First-principles data

DFT-PBE run on α-quartz SiO2(0001) surface (P3221), 9.1 Å film finished: IP = 8.33 eV [experiment: SiO2 (amorphous): ionisation energy = 9.4 eV]
DFT-PBEsol run on InGa2Al2As5 (R3m), (11-20) surface, 8.1 Å film finished: calculated bandgap = 1.00 eV
r2SCANh run on CsCl-type CsI (Pm-3m) finished: calculated width of the largest electronic gap close to EF = 4.918 eV, calculated gap between the highest occupied and lowest unoccupied levels = 4.918 eV [experiment: band gap = 6.1 eV (CsCl type, mostly low-temperature values)]
MACE-MPA-0 (machine-learned potential) run on ScFeCl6, 2D slab finished: mean 2D Young's modulus = 19.40 N/m
revPBE run on Y2AlGaO6 (R-3) finished: electron effective mass = 1.78 m_e
DFT (LDA) run on trigonal PdTe2(10-10) surface (P-3m1), 14.2 Å film finished: work function Φ = 4.99 eV
DFT-PBE run on B3 ZnO(110) surface, 8.2 Å film finished: average nearest-neighbor distance = 1.947 Å, slab thickness between the outermost nuclei = 6.553 Å, shortest interatomic contact = 1.878 Å
DFT-PBE run on LuGa3, (111) film, about 10 Å thick, with Al for the outermost Ga (remark: doubtful) finished: DOS within ~0.2 eV of EF = 0.428 states/eV per atom
RPBE run on monoclinic Pd2Au3Cu2Si3 (P2/m) finished: DOS within ~0.4 eV of EF = 0.349 states/eV per atom
WC run on Hf2TiC3 (Immm) finished: DOS within ~0.4 eV of EF = 0.156 states/eV per atom
DFT-PBEsol run on orthorhombic MgScGe2(010) surface (Amm2), 6.1 Å film finished: calculated bandgap = 0.00 eV
rev-vdW-DF2 run on tetragonal ordered Sc0.5Al0.5N(110) surface (P4/mmm), 6.5 Å film finished: electron affinity (EA) = 2.73 eV